Simulation summary

TaMo<sub>2</sub>S<sub>3</sub>Se<sub>3</sub> [Cm], +1% biaxial strain in the (001) plane | rev-vdW-DF2 | electronic DOS in a window of about ±0.2 eV centered on the Fermi energy 0.375 states/eV per atom | E<sub>strain</sub> 1.269 meV per atom | mean in-plane stress σ<sub>∥</sub> (positive = tensile) 1.167 GPa
MnPdP [Pmmn], spins parallel | LDA+SOC | magnetic moment 0.6 Bohr magnetons per atom
Zr<sub>5</sub>TaRu<sub>8</sub>Ga<sub>2</sub> [P2/m], +2.4% biaxial strain in the (100) plane | PBEsol | volume per atom 16 Å^3/atom
NiAl [R-3m] | HSE03 | calculated bandgap 0.0 eV [experimental value: NiAl (CsCl structure, Pm-3m): band gap = 0 eV (metallic, no gap)]
Au<sub>2</sub>TaSe [R-3m] | PBEsol | ΔH<sub>f</sub> 0.3 eV per atom
RbAlAsH [P6<sub>3</sub>mc], on the lattice of RbAlPH | r2SCAN | B<sub>0</sub> 49 GPa
Hf2ZrSiS8 [P-42m] | HSE06 | volume per atom 19 Å^3/atom
Hf<sub>2</sub>Zr<sub>2</sub>C<sub>3</sub>O [R-3m], at 5 GPa | r2SCAN | electronic DOS in a window of about ±0.2 eV centered on the Fermi energy 0.283 states/eV per atom